Formula; Case; Theory; Remark; Barrier height from the separately adsorbed reactants [eV]
Langmuir-Hinshelwood step hfac* + H2O* → Hhfac* + OH* on Rh(111); Hhfac: hexafluoroacetylacetone (enol), hfac: hexafluoroacetylacetonate; rev-vdW-DF2; "this method missed its lab check; the saddle is mainly another motion than the bond's breaking"; 0.17
the reaction TiCl4* + Al* → TiCl3* + AlCl* on Al-terminated γ-TiAl(110); -; rev-vdW-DF2; "this method missed its lab check; the saddle is only one stage's, and another may be higher; DFT didn't follow the whole path"; 0.17